MgCd₅S₆ (space group R3), point defect Va_S⁰ (site 3 of 4), 24-atom cell by DFT-r2SCAN -> mean outward shift of the defect site's first shell of neighbours -0.403 Å, largest shift of a host atom 0.610 Å
Zr₂CuAs₄ (space group P4̄m2), point defect Va_As⁰ (site 2 of 3), 28-atom cell by DFT-r2SCAN -> mean outward shift of the defect site's first shell of neighbours -0.047 Å, largest shift of a host atom 0.131 Å
NbMoCr₄ (space group F4̄3m), point defect Va_Cr⁰, 24-atom cell by DFT-r2SCAN -> mean outward shift of the defect site's first shell of neighbours -0.095 Å, largest shift of a host atom 0.101 Å
In₄Al₂P₃As₃ (space group Pmm2), point defect As_In⁰ (site 3 of 4), 24-atom cell by DFT-r2SCAN -> mean outward shift of the defect site's first shell of neighbours -0.002 Å, largest shift of a host atom 0.018 Å
V₄CP₂N (space group P3̄m1), point defect N_P⁰, 32-atom cell by DFT-r2SCAN -> mean outward shift of the defect site's first shell of neighbours -0.106 Å, largest shift of a host atom 0.204 Å
ScZr2Au6 (space group C2/m), neutral Zr-on-Au antisite (next to 5 Au, 1 Sc and 4 Zr), 27-atom cell by DFT-r2SCAN -> mean outward shift of the defect site's first shell of neighbours 0.033 Å, largest shift of a host atom 0.180 Å
PbSnSTe (space group P1̄), point defect S_Sn⁰, 32-atom cell by DFT-r2SCAN -> mean outward shift of the defect site's first shell of neighbours 0.074 Å, largest shift of a host atom 0.411 Å
Cs3As2Cl9 (space group P-3m1), neutral Cs vacancy (site 2 of 2), 28-atom cell by DFT-r2SCAN -> mean outward shift of the defect site's first shell of neighbours 0.021 Å, largest shift of a host atom 0.198 Å
Ga8TeSe4S3 (space group P3m1), neutral Ga-on-Se antisite (site 2 of 4), 48-atom cell by r2SCAN+D3(BJ) -> mean outward shift of the defect site's first shell of neighbours 0.121 Å, largest shift of a host atom 0.165 Å
Mo₈P₅ (space group Pm), point defect Va_Mo⁰ (site 5 of 8), 26-atom cell by DFT-r2SCAN -> mean outward shift of the defect site's first shell of neighbours -0.115 Å, largest shift of a host atom 0.152 Å
Ag₂TlBiCl₆ (space group R3), point defect Va_Ag⁰ (site 2 of 2), 30-atom cell by DFT-r2SCAN -> mean outward shift of the defect site's first shell of neighbours 0.183 Å, largest shift of a host atom 0.222 Å
CsTlBr₂ (space group R3̄m), point defect Va_Cs⁰, 28-atom cell by DFT-r2SCAN -> mean outward shift of the defect site's first shell of neighbours 0.252 Å, largest shift of a host atom 0.257 Å